Computed values

DFT-HSE06 gives lithium thallium copper sulfide (LiTl2CuS2) (Ibam, #72) a computed band gap of 0.97 eV. DFT-HSE06 gives MgZnSe2 (Pna21) a computed band gap of 3.13 eV.